Computed values

Calculations on AgAu₂CsSe₂ (space group #12) (+1.6% biaxial strain in the (001) plane) with LAK yield a hole eff. mass (directional harmonic avg.) of 0.577 m_0.
Calculations on CrCsO₈S₂ (space group #147) with OFR2 (remark: doubtful) yield a hole eff. mass (directional harmonic avg.) of 8.037 m_0.